orthorhombic KNi2AlO6 (space group Cmcm) | r2SCAN+rVV10 | G-modulus: 42 GPa | E: 107 GPa
CdFeF4 (space group P2/c) | r2SCAN+U | largest atom-resolved magnetic moment: 3.45 μ_B | magnetisation μ0M: 0.00 T | min(E_non-FM) − EFM: -2.4 meV per magnetic atom
orthorhombic LiYZrO4 (space group Pmc21) | HSE06 | calculated bandgap: 5.71 eV
Cs2Mn2O3N (space group R3) | r2SCAN+rVV10 | largest atom-resolved magnetic moment: 3.32 μ_B | magnetisation μ0M: 0.00 T | min(E_non-FM) − EFM: -71 meV per magnetic atom
trigonal RaCd2As2 (space group P-3m1) | HSEsol | E_form: -0.69 eV/atom
BaCdThO4 (space group Cmc21) | r2SCAN | magnetic moment: 0.00 μ_B/atom
triclinic Pd2Se3Cl (space group P-1) | r2SCAN+rVV10 | E_form: -0.41 eV/atom
Ba2TaO3N (space group Immm) | r2SCAN | E_form: -2.71 eV/atom